[HSE] As vacancy near the Al2O3/Ga-terminated GaAs(001) interface, interface 1 (Al2O3 on the upper cation-terminated (001) face of GaAs), 4.7 Å into GaAs, bonded to 4 Ga (remark: one site in one model; one charge is only metastable; a nearby site is lower; a lower state of another sort isn't counted; this method missed its lab check): +3/+1 CTL relative to the GaAs VBM = -0.10 eV, Ec − E(+3/+1), GaAs = 1.35 eV, (+3/+1) charge transition level above the a-Al2O3 VBM = 2.64 eV, separation between the amorphous Al2O3 conduction-band edge and the +3/+1 trap level, EC − Et = 2.79 eV
[r2SCAN+rVV10] amorphous InGaZnO4, reaction Ga-O + HCl → Ga-Cl + H-O of one molecule with one Ga-O bond, at one 1.91 Å bond picked for a low transition state and for a low product, with the attacked Ga bonded to 5 O, and the leaving O to 3 Ga at angles of 125° and 131° to the bond (remark: this method missed its lab check on reaction energies; a learned potential made the glass; other bonds change too; the search is unsure in glasses with a metal; the molecule falls apart with no barrier; includes a lasting rearrangement of the glass): ΔrE relative to the infinitely separated molecule and glass, negative if exoergic = -1.11 eV
[HSE] In_As near the HfO2/In-terminated InAs(001) interface, interface 1 (HfO2 on the upper cation-terminated (001) face of InAs), 8.2 Å into InAs, bonded to 4 In (remark: one site in one model; this method missed its lab check; includes rebonding): vertical charge transition level above the InAs VBM (charge +1 → 0) = 0.49 eV, ionic relaxation energy in charge state 0 after a vertical transition from charge state +1 = 0.26 eV, vertical charge transition level above the InAs VBM (charge 0 → +1) = -0.03 eV, ionic relaxation energy in charge state +1 after a vertical transition from charge state 0 = 0.26 eV, ΔQ between the relaxed geometries of charge states +1 and 0 = 5.3 amu^½ Å
[HSE06 on r2SCAN geometries] Zn2SnO4 (P4122):H_O 6.25%, 3.1×10²¹ cm⁻³, neutral charge state, periodic dopant images, 3 Zn and 1 Sn nearest neighbours, cell held at the pristine r2SCAN lattice, site symmetry 1, SOC neglected (remark: not checked against measurements; its carriers are neither clearly free nor bound): dopant-induced energy shift of the lowest-lying state split from the valence-band edge = -0.103 eV, weight of the lowest split VBM level in the spectral function = 24 %, doping-induced shift of the second-lowest VBM-derived level = 0.029 eV, VBM spectral weight (second split component from the bottom) = 49 %
[r2SCAN with half a core hole] amorphous oxide with a metal composition of In:Ga:Zn = 3:2:1, O atom (of a hydroxyl; neighbours Zn at 2.14 Å (which has 5 O), In at 2.18 Å (5 O), In at 2.36 Å (6 O), In at 2.50 Å (6 O); H at 0.978 Å; 0.98 Å from the defect) at interstitial H (charge +1; as a hydroxyl; nearest metals In at 2.3 Å, In at 2.5 Å, In at 2.6 Å, Zn at 2.7 Å and In at 2.8 Å), broadened by 1 eV, energy scale aligned to the experimental peak of ZnO (remark: such values missed their lab check; a learned potential made the glass): oxygen K-edge photoabsorption onset (defined by σ reaching 0.25 Mb) = 533.48 eV, normalized first moment of the O K-edge XAS spectrum over 528–548 eV = 540.21 eV, energy of the 1st of 3 peaks in the oxygen K-edge X-ray absorption spectrum = 534.8 eV, O K-edge absorption peak energy (2nd of 3 peaks) = 539.1 eV, O K-edge absorption peak energy (3rd of 3 peaks) = 540.8 eV
[optB88-vdW on rev-vdW-DF2 geometries] hydroxylated monoclinic ZrO2(-111) at a bridging-OH density of 4.5 nm⁻², ordered monolayer of the aminosilane C10H17NSi (O-H* + R-SiMe2(NMe2) → O-SiMe2R* + HNMe2, R = phenyl), 2.25 × 10¹⁴ molecules/cm², 1 per cell (remark: not checked against measurements): grafting energy per molecule from the vapour onto the ungrafted surface (favourable when negative) = -1.45 eV
[r²SCAN] wurtzite AlN, Zr–C complex (Zr_Al–C_N), most favourable atomic arrangement for each defect charge (remark: not checked against measurements): relaxation volume of the defect with charge 0 = 11.8 Å3, rate of change of formation energy with (001) in-plane biaxial tensile strain at charge 0 = -330 meV/%, strain derivative of the defect formation energy under uniaxial tension along [100], charge state 0 = -118 meV/%
[HSE06 ΔSCF on r2SCAN geometries] rhombohedral LaAlO3 (R-3c), Bi on Al's site, charge +2, atom: O with 1 Al at 1.89 Å, 1 Bi at 2.03 Å and 4 La at 2.51 to 3.11 Å, 2.0 Å from the defect (remark: such values missed their lab check): change in oxygen 1s binding energy from its perfect-crystal value = 1.07 eV
[ωB97M-V/C-PCM//B3LYP-D4] the aqueous cleavage of the Ge-Ge bond of GeH2(GeH3)-GeH3 (a cluster model of germanium) by F⁻, no further explicit waters, etchant at 1 mol/L, direct path with no adduct (remark: this method missed its lab check; the change with temperature is unreliable; rough, as its top isn't a saddle; with so few waters the barrier may be far off; ωB97M-V's barriers for Ge and SiGe are far above those from measured etch rates): decadic logarithm of the Eyring–Polanyi rate per bond in s⁻¹ at 80 °C with etchant at 1 mol dm⁻³ = 3.2
[HSE06-D3(BJ)//r2SCAN+rVV10] clean Ge(111)-2×2 adatom surface, neutral S atom on Ge's site, 1.66 nm² simulation cell (remark: r2SCAN+rVV10 missed its lab check; includes a rearrangement of the surface): E_seg (layer 6 → layer 1, site beneath an adatom), negative if favorable = -1.93 eV, segregation energy from the sixth atomic layer to the second atomic layer, negative if favourable = -1.98 eV
[DD-r2SCAN] baddeleyite-type HfO2, Cu–Y complex (Cu_i–Y_Hf), most favourable atomic arrangement for each defect charge (remark: the supercell may bias an open shell's anisotropy; not checked against measurements): linear strain dependence of the formation energy under in-plane biaxial tension on (001), defect charge +1, Fermi level pinned at the valence band edge = -250 meV/%, strain coefficient of the formation energy for uniaxial stress along [100], tension positive, charge state q = +1, EF = VBM = -113 meV/%
[r2SCAN+rVV10//rev-vdW-DF2] ring opening of adsorbed cyclo[C(O)CCHCHCHCCHCH] to CHCHCCHCHCHCCO* on Rh(100) (remark: the same calculation in rev-vdW-DF2 missed its lab check): activation barrier relative to the adsorbed reactant = 0.91 eV